We ran PET-OMAD-S (machine-learned potential) on Ti₂Os₃RuSi₂ (Pn3̄m, cubic) and found that its shear modulus (Hill average) is 130.7 GPa, its Young's modulus (Hill average) is 336.1 GPa, its highest zone-centre vibration of the computed cell is 450.6 cm⁻¹, its energy of mixing from TiRu2Si and TiOs2Si in the Fm-3m structure is -0.919 meV/atom, its Poisson's ratio (Hill average) is 0.286 and its longitudinal speed of sound in a polycrystal is 5.822 km/s.